Calculated properties

| Compound | System | Theory | Remark | Result |
|---|---|---|---|---|
| the reaction AlH(CH3)2* → AlH(CH3)* + CH3* on Al/Ir-terminated IrAl(110) precovered with 15.6 Ir per nm² | 1.02 nm² cell | rev-vdW-DF2 | this method missed its lab check on clean surfaces' barriers; further bonds break past the saddle | apparent activation barrier, referenced to the gas-phase reactant -2.95 eV |
| reaction Ir(CH2CHCHCH2)(Cp)* → Ir(cyclo[CCHCHCHCH])(CH2CHCHCH2)* + H* on Ir(111) precovered with 5.6 CO per nm² | surface cell area 1.61 nm² | r2SCAN+rVV10//rev-vdW-DF2 | the same calculation in rev-vdW-DF2 missed its lab check on clean surfaces' barriers; the barrier may be too low, as DFT didn't follow the whole path; any barrier to entering the layer is left out | apparent activation barrier, referenced to the gas-phase reactant -1.04 eV |
| reaction Rh(C2H4)2(Cp)* → Rh(C2H4)(Cp)* + C2H4* on Rh(211) precovered with 7.9 NH per nm² | surface cell area 1.78 nm² | rev-vdW-DF2 | this method missed its lab check on clean surfaces' barriers; the layer rearranges into a higher form than its reference, and a lower one may exist; any barrier to entering the layer is left out | apparent activation barrier, referenced to the gas-phase reactant 0.08 eV |
| the reaction SiHCl3* → SiCl3* + H* on Si-terminated TaSi2(10-12) precovered with 15.7 F per nm² | 1.53 nm² cell | RPBE//rev-vdW-DF2 | the layer has a lower arrangement that the search missed; the surface itself rearranges; counts from the reactant's rearranged layer; the top may be too high, as its layer is in a higher form than the reactant's; the search may have missed a lower arrangement of the layer; may include a further rebuilding of the surface | apparent activation barrier, referenced to the gas-phase reactant 2.65 eV |
| H₂O* dissociation to OH* + H* on PF₃/Mo(110) with 3.6 PF₃ species/nm² | surface cell area 1.12 nm² | RPBE//rev-vdW-DF2 | any barrier to entering the layer is left out | apparent activation barrier, referenced to the gas-phase reactant -0.21 eV |
| the reaction SiH3Cl* → SiH2Cl* + H* on Co/Si-terminated CoSi(100) precovered with 3.2 Me-amd per nm² | 1.56 nm² cell, Me-amd: N,N'-dimethylacetamidinate | r2SCAN+rVV10//rev-vdW-DF2 | the same calculation in rev-vdW-DF2 missed its lab check on clean surfaces' barriers; the layer has a lower arrangement that the search missed; the surface itself rearranges; the layer rearranges into a higher form than its reference, and a lower one may exist; the slab's lower magnetic state isn't used | apparent activation barrier, referenced to the gas-phase reactant -0.53 eV |
| MoCl₅* → MoCl₄* + Cl* on I-precovered, Si-terminated tetragonal MoSi₂(112) (5.6 I/nm²) | surface cell area 1.24 nm² | RPBE//rev-vdW-DF2 | the surface itself rearranges; the layer rearranges into a higher form than its reference, and a lower one may exist; the search may have missed a lower arrangement of the layer; any barrier to entering the layer is left out; the top lies below the separated reactants or products | apparent activation barrier, referenced to the gas-phase reactant 0.82 eV |
| reaction Rh(CH2CHCH2)(CO)2* → Rh(CH2CHCH)(CO)2* + H* on Si-terminated MnP-type RhSi(011) (axes b < a < c) precovered with 3.8 CH2CHCH2 per nm² | surface cell area 1.58 nm² | rev-vdW-DF2 | this method missed its lab check on clean surfaces' barriers; the layer has a lower arrangement that the search missed; the barrier may be far too high, as the path may not begin at the reactant's lowest pose; the barrier may be too low, as DFT didn't follow the whole path; any barrier to entering the layer is left out | apparent activation barrier, referenced to the gas-phase reactant -0.42 eV |
| reaction WOF₄* → WF₄* + O* on Si-terminated tetragonal WSi₂(112) precovered with 3.2 N(CH₃)₂ per nm² | surface cell area 1.24 nm² | rev-vdW-DF2 | this method missed its lab check on clean surfaces' barriers; the barrier may be too high, as the path starts above the reactants' lowest state; the surface itself rearranges; a lower path, on which other bonds change too, may exist; any barrier to entering the layer is left out; only an estimate, as no saddle converged; further bonds break past the saddle | apparent activation barrier, referenced to the gas-phase reactant 0.14 eV |
| reaction Ru(tmm)(CO)3* → Ru(tmm)(CO)2* + CO* on Al-terminated RuAl(100) precovered with 14.9 Al per nm² | 1.61 nm² cell, tmm: trimethylenemethane | r2SCAN+rVV10//rev-vdW-DF2 | the same calculation in rev-vdW-DF2 missed its lab check on clean surfaces' barriers; the saddle has no imaginary mode on a rigid slab; the surface itself rearranges; the layer is metastable | apparent activation barrier, referenced to the gas-phase reactant -2.63 eV |
| step HCOOH* → HCO* + OH* on the (101̄5) surface of ruthenium precovered with 1.8 PhEt per nm² | 1.69 nm² cell, PhEt: ethylbenzene | optB88-vdW//rev-vdW-DF2 | the same calculation in rev-vdW-DF2 missed its lab check on clean surfaces' barriers; any barrier to entering the layer is left out | apparent activation barrier, referenced to the gas-phase reactant -1.03 eV |
| Si₂Cl₆* ⟶ SiCl₂SiCl₃* + Cl* on a 8.1 nm⁻² Cl-precovered, Si-terminated CoSi₂(111) surface | surface cell area 1.12 nm² | optB88-vdW//rev-vdW-DF2 | the same calculation in rev-vdW-DF2 missed its lab check on clean surfaces' barriers; the saddle has no imaginary mode on a rigid slab; the surface itself rearranges; the layer rearranges into a higher form than its reference, and a lower one may exist; the saddle is mainly another motion than the bond's breaking | apparent activation barrier, referenced to the gas-phase reactant 3.20 eV; transition-state destabilisation relative to the clean surface, both energies referenced to the gas (positive = less stable) 2.91 eV |
| SiCl₄* ⟶ SiCl₃* + Cl* on a 9.1 nm⁻² Cl-precovered, Si-terminated NbSi₂(101̄2) surface | surface cell area 1.53 nm² | r2SCAN+rVV10//rev-vdW-DF2 | the same calculation in rev-vdW-DF2 missed its lab check on clean surfaces' barriers; the layer has a lower arrangement that the search missed; the barrier may be too high, as the path starts above the reactants' lowest state; the surface itself rearranges; counts from the reactant's rearranged layer; the top may be too high, as its layer is in a higher form than the reactant's; the search may have missed a lower arrangement of the layer; may include a further rebuilding of the surface; the barrier may be too low, as DFT didn't follow the whole path | apparent activation barrier, referenced to the gas-phase reactant 1.96 eV |
| oxygen transfer to the surface (MoO₂Cl₂* → MoOCl₂* + O*) on Si-terminated Mo₃Si(110) with an initial Si adatom density of 8.9 nm⁻² | surface cell area 1.35 nm² | optB88-vdW//rev-vdW-DF2 | the same calculation in rev-vdW-DF2 missed its lab check on clean surfaces' barriers | apparent activation barrier, referenced to the gas-phase reactant -2.22 eV; transition-state destabilisation relative to the clean surface, both energies referenced to the gas (positive = less stable) 0.03 eV |
| the reaction SiCl3I* → SiCl2I* + Cl* on Sc/Si-terminated ScSi(010) (axes c < a < b) | - | r2SCAN+rVV10//rev-vdW-DF2 | the same calculation in rev-vdW-DF2 missed its lab check; it probably has a faster way to split; only an estimate, as no saddle converged; a reactant or product has no intact minimum | apparent activation barrier, referenced to the gas-phase reactant -0.30 eV |
| reaction Ti(C6H6)2* → Ti(cyclo[CCHCHCHCHCH])(C6H6)* + H* on Si-terminated C54-TiSi2(111) precovered with 13.2 H per nm² | surface cell area 1.82 nm² | optB88-vdW//rev-vdW-DF2 | the same calculation in rev-vdW-DF2 missed its lab check on clean surfaces' barriers; the layer has a lower arrangement that the search missed; the surface itself rearranges; counts from the reactant's rearranged layer; the search may have missed a lower arrangement of the layer; may include a further rebuilding of the surface; any barrier to entering the layer is left out | apparent activation barrier, referenced to the gas-phase reactant 0.08 eV |
| reaction SiH2I2* → SiH2I* + I* on Si-terminated PtSi(011) (axes b < a < c) precovered with 4.4 PF3 per nm² | surface cell area 1.58 nm² | r2SCAN+rVV10//rev-vdW-DF2 | the same calculation in rev-vdW-DF2 missed its lab check on clean surfaces' barriers; the layer has a lower arrangement that the search missed; the surface itself rearranges; the layer rearranges into a higher form than its reference, and a lower one may exist; the search may have missed a lower arrangement of the layer; any barrier to entering the layer is left out | apparent activation barrier, referenced to the gas-phase reactant 0.13 eV |
| Ta(CH₃)₃Cl₂(ads) → Ta(CH₂)(CH₃)₂Cl₂(ads) + H(ads) on Al₃Ta(110) (Al termination, Ta precoverage 17.9 nm⁻²) | surface cell area 1.4 nm² | RPBE//rev-vdW-DF2 | - | apparent activation barrier, referenced to the gas-phase reactant -3.25 eV |
| reaction Ni(EtCp)2* → Ni(EtCp)* + (EtCp)* on Al/Ni-terminated NiAl(110) precovered with 2.4 (EtCp) per nm² | surface cell area 1.64 nm² | RPBE//rev-vdW-DF2 | the layer rearranges into a higher form than its reference, and a lower one may exist; the search may have missed a lower arrangement of the layer; DFT didn't follow the whole path; the saddle is mainly another motion than the bond's breaking | apparent activation barrier, referenced to the gas-phase reactant 4.63 eV |
| reaction Zr(CH3O)(MeCp)2(CH3)* → Zr(MeCp)2(CH3)* + CH3O* on Al-terminated D023-ZrAl3(110) | - | RPBE//rev-vdW-DF2 | the barrier may be too low, as DFT didn't follow the whole path | apparent activation barrier, referenced to the gas-phase reactant 0.95 eV |
| Ni(CO)₄(a) → Ni(CO)₃(a) + CO(a) on Si-terminated NiSi₂(111) with 5.2 adsorbed CH₃ per nm² | surface cell area 1.15 nm² | r2SCAN+rVV10//rev-vdW-DF2 | the same calculation in rev-vdW-DF2 missed its lab check on clean surfaces' barriers; any barrier to entering the layer is left out | apparent activation barrier, referenced to the gas-phase reactant -0.06 eV |